DFT results

According to r²SCAN with a full core hole, an O atom (neighbours Ga at 1.79 Å (which has 3 O), Ga at 1.87 Å (4 O), Zn at 2.01 Å (4 O); 3.62 Å from the defect) at an O vacancy (charge +2; the missing O was bonded to 1 In, 1 Ga and 1 Zn; nearest metals In at 2.1 Å, Zn at 2.3 Å, Ga at 2.6 Å, Ga at 3.7 Å and Ga at 3.9 Å) in a-In–Ga–Zn–O with cation ratio In:Ga:Zn = 1:2:1 (1 eV broadening, energy scale calibrated to ZnO's measured peak) (remark: not checked against measurements; a learned potential made the glass) has a peak cross-section of the O K-edge absorption (1st of 2 peaks) of 1.01 Mb and a peak cross-section of the O K-edge absorption (2nd of 2 peaks) of 0.88 Mb. At the r²SCAN with half a core hole level, an O atom (neighbours Zn at 2.11 Å (which has 5 O), Zn at 2.16 Å (4 O), In at 2.17 Å (5 O), In at 2.18 Å (3 O); 2.62 Å from the defect) at an O vacancy (charge 0; the missing O was bonded to 2 In and 1 Zn; nearest metals In at 1.2 Å, In at 2.1 Å, Zn at 2.2 Å, Zn at 3.1 Å and In at 3.4 Å) in amorphous In-Zn mixed oxide with a molar In-to-Zn ratio of 5:1 (1 eV broadening, energy scale calibrated to ZnO's measured peak) (remark: not checked against measurements; a learned potential made the glass) shows a peak cross-section of the O K-edge absorption (1st of 5 peaks) of 0.99 Mb, a peak cross-section of the O K-edge absorption (2nd of 5 peaks) of 1.00 Mb, a peak cross-section of the O K-edge absorption (3rd of 5 peaks) of 0.89 Mb, a peak cross-section of the O K-edge absorption (4th of 5 peaks) of 0.52 Mb and a peak cross-section of the O K-edge absorption (5th of 5 peaks) of 0.60 Mb. At the r²SCAN with a full core hole level, an O atom (neighbours In at 2.07 Å (which has 5 O), In at 2.16 Å (5 O), In at 2.19 Å (6 O)) in amorphous In-Zn oxide (In:Zn = 1:2) (defect-free, quenched sample 6, 1 eV broadening, energy scale calibrated to ZnO's measured peak) (remark: not checked against measurements; a learned potential made the glass) shows a peak cross-section of the O K-edge absorption (1st of 2 peaks) of 0.96 Mb and a peak cross-section of the O K-edge absorption (2nd of 2 peaks) of 0.87 Mb. According to LAK with a full core hole on r²SCAN geometries, an O atom (neighbours Ga at 1.85 Å (which has 4 O), Ga at 1.89 Å (5 O), Ga at 2.06 Å (6 O)) in amorphous Ga-Zn mixed oxide with a molar Ga-to-Zn ratio of 5:1 (defect-free, quenched sample 6, 1 eV broadening, energy scale calibrated to ZnO's measured peak) (remark: not checked against measurements; a learned potential made the glass) has a peak cross-section of the O K-edge absorption (1st of 4 peaks) of 1.14 Mb, a peak cross-section of the O K-edge absorption (2nd of 4 peaks) of 0.85 Mb, a peak cross-section of the O K-edge absorption (3rd of 4 peaks) of 0.54 Mb and a peak cross-section of the O K-edge absorption (4th of 4 peaks) of 0.54 Mb. According to LAK with a full core hole on r²SCAN geometries, an O atom (neighbours Zn at 1.98 Å (which has 4 O), Zn at 2.00 Å (4 O), Zn at 2.16 Å (4 O), In at 2.20 Å (5 O); 1.61 Å from the defect) at an O vacancy (charge +2; the missing O was bonded to 1 In and 3 Zn; nearest metals Zn at 1.8 Å, Zn at 2.0 Å, In at 2.7 Å, Zn at 2.7 Å and In at 3.3 Å) in amorphous In-Zn mixed oxide with a molar In-to-Zn ratio of 2:1 (1 eV broadening, energy scale calibrated to ZnO's measured peak) (remark: not checked against measurements; a learned potential made the glass) has a peak cross-section of the O K-edge absorption (1st of 2 peaks) of 1.09 Mb and a peak cross-section of the O K-edge absorption (2nd of 2 peaks) of 0.77 Mb. At the LAK with a full core hole on r²SCAN geometries level, an O atom (of a hydroxyl; neighbours Ga at 1.85 Å (which has 4 O), Ga at 2.09 Å (5 O); H at 0.987 Å; 0.99 Å from the defect) at interstitial H (charge +1; as a hydroxyl; nearest metals Ga at 2.3 Å, Ga at 2.4 Å, Ga at 2.6 Å, Zn at 2.6 Å and Zn at 3.0 Å) in amorphous Ga-Zn mixed oxide with a molar Ga-to-Zn ratio of 2:1 (1 eV broadening, energy scale calibrated to ZnO's measured peak) (remark: not checked against measurements; a learned potential made the glass) shows a peak cross-section of the O K-edge absorption (1st of 3 peaks) of 0.68 Mb, a peak cross-section of the O K-edge absorption (2nd of 3 peaks) of 1.02 Mb and a peak cross-section of the O K-edge absorption (3rd of 3 peaks) of 1.20 Mb. According to LAK with a full core hole on r²SCAN geometries, an O atom (neighbours Ga at 1.82 Å (which has 4 O), Ga at 1.88 Å (4 O), Zn at 1.96 Å (3 O); 2.97 Å from the defect) at an O vacancy (charge 0; the missing O was bonded to 1 In and 2 Zn; nearest metals Zn at 1.8 Å, In at 1.8 Å, Zn at 1.8 Å, In at 3.4 Å and In at 3.4 Å) in a-In–Ga–Zn–O with cation ratio In:Ga:Zn = 1:3:2 (1 eV broadening, energy scale calibrated to ZnO's measured peak) (remark: not checked against measurements; a learned potential made the glass) has a peak cross-section of the O K-edge absorption (1st of 2 peaks) of 1.02 Mb and a peak cross-section of the O K-edge absorption (2nd of 2 peaks) of 0.96 Mb. At the r²SCAN with a full core hole level, an O atom (neighbours Ga at 1.85 Å (which has 4 O), Zn at 1.93 Å (4 O), Zn at 2.09 Å (3 O), Zn at 2.13 Å (3 O); 3.22 Å from the defect) at an O vacancy (charge 0; the missing O was bonded to 1 Ga and 3 Zn; nearest metals Zn at 1.5 Å, Zn at 1.6 Å, Zn at 1.9 Å, Ga at 1.9 Å and Zn at 3.7 Å) in amorphous Ga-Zn mixed oxide with a molar Ga-to-Zn ratio of 1:1 (1 eV broadening, energy scale calibrated to ZnO's measured peak) (remark: not checked against measurements; a learned potential made the glass) shows a peak cross-section of the O K-edge absorption (1st of 3 peaks) of 0.91 Mb, a peak cross-section of the O K-edge absorption (2nd of 3 peaks) of 1.15 Mb and a peak cross-section of the O K-edge absorption (3rd of 3 peaks) of 0.54 Mb. According to r²SCAN with half a core hole, an O atom (neighbours Zn at 1.92 Å (which has 4 O), Ga at 1.92 Å (5 O), In at 2.05 Å (6 O)) in a-In–Ga–Zn–O with cation ratio In:Ga:Zn = 3:1:2 (defect-free, quenched sample 5, 1 eV broadening, energy scale calibrated to ZnO's measured peak) (remark: not checked against measurements; a learned potential made the glass) has a peak cross-section of the O K-edge absorption (1st of 4 peaks) of 0.98 Mb, a peak cross-section of the O K-edge absorption (2nd of 4 peaks) of 0.84 Mb, a peak cross-section of the O K-edge absorption (3rd of 4 peaks) of 0.91 Mb and a peak cross-section of the O K-edge absorption (4th of 4 peaks) of 0.40 Mb. At the r²SCAN with half a core hole level, an O atom (neighbours Zn at 1.95 Å (which has 4 O), Zn at 1.96 Å (4 O), Zn at 1.96 Å (4 O), Zn at 2.01 Å (4 O)) in amorphous In-Zn mixed oxide with a molar In-to-Zn ratio of 1:5 (defect-free, quenched sample 4, 1 eV broadening, energy scale calibrated to ZnO's measured peak) (remark: not checked against measurements; a learned potential made the glass) shows a peak cross-section of the O K-edge absorption (1st of 4 peaks) of 1.18 Mb, a peak cross-section of the O K-edge absorption (2nd of 4 peaks) of 0.91 Mb, a peak cross-section of the O K-edge absorption (3rd of 4 peaks) of 0.62 Mb and a peak cross-section of the O K-edge absorption (4th of 4 peaks) of 0.44 Mb. According to r²SCAN with a full core hole, an O atom (neighbours Ga at 1.82 Å (which has 4 O), In at 2.17 Å (5 O), Ga at 2.17 Å (5 O), In at 2.29 Å (6 O)) in amorphous In-Ga mixed oxide with a molar In-to-Ga ratio of 1:2 (defect-free, quenched sample 6, 1 eV broadening, energy scale calibrated to ZnO's measured peak) (remark: not checked against measurements; a learned potential made the glass) has a peak cross-section of the O K-edge absorption (1st of 2 peaks) of 1.15 Mb and a peak cross-section of the O K-edge absorption (2nd of 2 peaks) of 0.93 Mb. According to r²SCAN with a full core hole, an O atom (neighbours In at 2.07 Å (which has 5 O), In at 2.13 Å (6 O), In at 2.14 Å (6 O), In at 2.30 Å (6 O)) in a-In–Ga–Zn–O with cation ratio In:Ga:Zn = 2:3:1 (defect-free, quenched sample 4, 1 eV broadening, energy scale calibrated to ZnO's measured peak) (remark: not checked against measurements; a learned potential made the glass) has a peak cross-section of the O K-edge absorption (1st of 4 peaks) of 1.36 Mb, a peak cross-section of the O K-edge absorption (2nd of 4 peaks) of 0.76 Mb, a peak cross-section of the O K-edge absorption (3rd of 4 peaks) of 0.70 Mb and a peak cross-section of the O K-edge absorption (4th of 4 peaks) of 0.49 Mb. According to LAK with a full core hole on r²SCAN geometries, an O atom (neighbours Ga at 1.85 Å (which has 4 O), Ga at 1.87 Å (4 O), In at 2.28 Å (6 O); 2.49 Å from the defect) at an O vacancy (charge 0; the missing O was bonded to 2 Ga and 1 Zn; nearest metals Ga at 1.6 Å, Zn at 1.7 Å, Ga at 2.2 Å, Ga at 2.6 Å and In at 3.3 Å) in a-In–Ga–Zn–O with cation ratio In:Ga:Zn = 1:4:1 (1 eV broadening, energy scale calibrated to ZnO's measured peak) (remark: not checked against measurements; a learned potential made the glass) has a peak cross-section of the O K-edge absorption (1st of 3 peaks) of 1.26 Mb, a peak cross-section of the O K-edge absorption (2nd of 3 peaks) of 0.57 Mb and a peak cross-section of the O K-edge absorption (3rd of 3 peaks) of 0.54 Mb. According to r²SCAN with a full core hole, an O atom (neighbours Ga at 1.85 Å (which has 4 O), Ga at 1.93 Å (5 O), In at 2.17 Å (6 O)) in a-In–Ga–Zn–O with cation ratio In:Ga:Zn = 3:2:1 (defect-free, quenched sample 7, 1 eV broadening, energy scale calibrated to ZnO's measured peak) (remark: not checked against measurements; a learned potential made the glass) has a peak cross-section of the O K-edge absorption (1st of 3 peaks) of 1.19 Mb, a peak cross-section of the O K-edge absorption (2nd of 3 peaks) of 1.04 Mb and a peak cross-section of the O K-edge absorption (3rd of 3 peaks) of 0.64 Mb. At the LAK with a full core hole on r²SCAN geometries level, an O atom (neighbours Zn at 1.93 Å (which has 3 O), Zn at 1.99 Å (4 O), Zn at 2.03 Å (4 O), Zn at 2.04 Å (4 O)) in a-In–Ga–Zn–O with cation ratio In:Ga:Zn = 2:1:3 (defect-free, quenched sample 7, 1 eV broadening, energy scale calibrated to ZnO's measured peak) (remark: not checked against measurements; a learned potential made the glass) shows a peak cross-section of the O K-edge absorption (1st of 3 peaks) of 1.09 Mb, a peak cross-section of the O K-edge absorption (2nd of 3 peaks) of 0.82 Mb and a peak cross-section of the O K-edge absorption (3rd of 3 peaks) of 0.48 Mb. According to r²SCAN with half a core hole, an O atom (neighbours Ga at 1.80 Å (which has 4 O), In at 2.09 Å (6 O), In at 2.19 Å (5 O)) in a-In–Ga–Zn–O with cation ratio In:Ga:Zn = 2:1:1 (defect-free, quenched sample 7, 1 eV broadening, energy scale calibrated to ZnO's measured peak) (remark: not checked against measurements; a learned potential made the glass) has a peak cross-section of the O K-edge absorption (1st of 3 peaks) of 1.12 Mb, a peak cross-section of the O K-edge absorption (2nd of 3 peaks) of 0.81 Mb and a peak cross-section of the O K-edge absorption (3rd of 3 peaks) of 0.84 Mb.